First-principles data

Within ωB97M-V//ωB97X-D3(BJ), gaseous GaMe3(C2H4) (name: (ethylene)trimethylgallium) (remark: not checked against measurements) is found to have a vertical ionization energy of 9.20 eV, an adiabatic ionization energy of 8.16 eV, an adiabatic electron affinity of 0.34 eV and an anion vertical detachment energy of 1.83 eV.
Within PBE0-D3(BJ)//ωB97X-D3(BJ), gaseous Nb(NMe2)2 (name: bis(dimethylamido)niobium) (remark: not checked against measurements) is found to have a vertical ionization energy of 5.96 eV, an adiabatic ionization energy of 5.61 eV, a vertical electron affinity of 0.11 eV, an adiabatic electron affinity of 0.15 eV and an anion vertical detachment energy of 0.17 eV.
Within CCSD(T)//ωB97X-D3(BJ), gaseous Fe(NO) (name: nitrosyliron) (remark: not checked against measurements; a ground state's spin is unsure) is found to have a vertical ionization energy of 7.21 eV, an adiabatic ionization energy of 7.04 eV, a vertical electron affinity of 1.40 eV and an adiabatic electron affinity of 1.45 eV.
gaseous Mg(NH2)(NEtMe) (name: amido(ethylmethylamido)magnesium) was studied in B2GP-PLYP-D3(BJ)//ωB97X-D3(BJ) (remark: not checked against measurements), where its vertical ionization energy equals 7.39 eV, its adiabatic ionization energy equals 7.13 eV, its adiabatic electron affinity equals 0.23 eV and its anion vertical detachment energy equals 0.85 eV.
gaseous IrH(CO)4 (name: tetracarbonylhydridoiridium) was studied in r2SCAN-D4//ωB97X-D3(BJ) (remark: not checked against measurements), where its vertical ionization energy equals 9.15 eV, its adiabatic ionization energy equals 8.38 eV, its adiabatic electron affinity equals 0.87 eV and its anion vertical detachment energy equals 1.98 eV.
gaseous C2F3Cl (name: chlorotrifluoroethylene) was studied in ωB97M-V//ωB97X-D3(BJ), where its vertical ionization energy equals 9.96 eV, its adiabatic ionization energy equals 9.50 eV and its adiabatic electron affinity equals 0.20 eV.
Within ωB97M-V//ωB97X-D3(BJ), gaseous TiMe3 (name: trimethyltitanium) (remark: not checked against measurements) is found to have a vertical ionization energy of 7.43 eV, an adiabatic ionization energy of 6.99 eV and a vertical electron affinity of 0.19 eV.
gaseous Co(CO)2 (name: dicarbonylcobalt) was studied in PBE0-D3(BJ)//ωB97X-D3(BJ), where its vertical ionization energy equals 7.03 eV and its adiabatic ionization energy equals 6.86 eV.